In6GaSn5 [Immm], 119Sn Mössbauer spectrum / r2SCAN / average Mössbauer isomer shift (IS) referenced to CaSnO3 or SnO2 2.65 mm/s
In7 Sn4 Sr1 [P-1], 119Sn Mössbauer effect / r2SCAN / average Mössbauer isomer shift (IS) referenced to CaSnO3 or SnO2 2.45 mm/s
Ga1 Pt3 Sn4 Sr2 [P-4m2], 119Sn Mössbauer effect / r2SCAN / average Mössbauer isomer shift (IS) referenced to CaSnO3 or SnO2 1.74 mm/s
Ba3 In4 Sn7 [C2/m], 119Sn Mössbauer effect / r2SCAN / average Mössbauer isomer shift (IS) referenced to CaSnO3 or SnO2 2.51 mm/s
Ba2Pd3GaSn4 [P-4m2], 119Sn Mössbauer spectrum / r2SCAN / average Mössbauer isomer shift (IS) referenced to CaSnO3 or SnO2 1.98 mm/s
Ag1 Pt3 Sn4 Y2 [P-4m2], 119Sn Mössbauer effect / r2SCAN / average Mössbauer isomer shift (IS) referenced to CaSnO3 or SnO2 1.52 mm/s
Ba2 Pt4 Sn3 Zn1 [P-4m2], 119Sn Mössbauer effect / r2SCAN / average Mössbauer isomer shift (IS) referenced to CaSnO3 or SnO2 1.78 mm/s
Fe6 La1 Sn6 [P6/mmm], 119Sn Mössbauer effect / r2SCAN / average Mössbauer isomer shift (IS) referenced to CaSnO3 or SnO2 1.88 mm/s
Au4 Ba2 Sb1 Sn3 [P-4m2], 119Sn Mössbauer effect / r2SCAN / average Mössbauer isomer shift (IS) referenced to CaSnO3 or SnO2 2.11 mm/s
Ru1 Sn3 Y3 [C2/m], 119Sn Mössbauer effect / r2SCAN / average Mössbauer isomer shift (IS) referenced to CaSnO3 or SnO2 1.80 mm/s
Ba2Pt4Sn3Ge [P-4m2], 119Sn Mössbauer spectrum / r2SCAN / average Mössbauer isomer shift (IS) referenced to CaSnO3 or SnO2 1.81 mm/s
Pd3 Pt1 Sn4 Sr2 [P-4m2], 119Sn Mössbauer effect / r2SCAN / average Mössbauer isomer shift (IS) referenced to CaSnO3 or SnO2 1.83 mm/s